Calculated properties

With PBEsol on rescaled r2SCAN geometries, we obtain for sulfur trapped by the cobalt vacancy in CoSi (cobalt monosilicide) [P2_13, cubic] (S coordinated by 3 Co and 5 Si) (remark: not checked against measurements; the small cell strains the interstitial, raising its energy) a ZPE-uncorrected E_bind(S_i–vacancy) with attraction taken as positive of 3.39 eV and a trapping energy of interstitial sulfur at the vacancy (positive if trapping is favourable, including r2SCAN zero-point energy) of 3.42 eV. With PBEsol on rescaled r2SCAN geometries, we obtain for sulfur trapped by the rhodium vacancy in RhSi (rhodium silicide) [Pnma, orthorhombic] (S coordinated by 4 Si and 1 Rh) (remark: not checked against measurements) a ZPE-uncorrected E_bind(S_i–vacancy) with attraction taken as positive of 3.57 eV and a trapping energy of interstitial sulfur at the vacancy (positive if trapping is favourable, including r2SCAN zero-point energy) of 3.60 eV.